compound, space group, system, method, remark, result
beta-Ga2O3, C2/m, "Be on Ga's site next to Be on Ga's site, charge -1, spin 1/2, on the Ga site with 4 O at a mean 1.84 Å and the Ga site with 4 O at a mean 1.84 Å, about Cs symmetry, nucleus: Ga with 6 O at 1.92 to 2.12 Å, 2.12 Å from the atom with the most spin", HSE06, "the sign means little, as η is near 1", ⁶⁹Ga quadrupole coupling constant 17.3 MHz; electric field gradient asymmetry parameter 0.90
wurtzite GaN, -, "B–Ga complex (B_Ga–Ga_i), charge 0, spin 1/2, about Cs symmetry, nucleus: Ga with 3 N at 1.94 to 1.95 Å and 1 B at 2.00 Å, 2.99 Å from the atom with the most spin", DD-PBE0 on HSE06 geometries, -, ⁶⁹Ga quadrupole coupling constant -14.5 MHz; atomic spin population (Voronoi partitioning) 0.100 electrons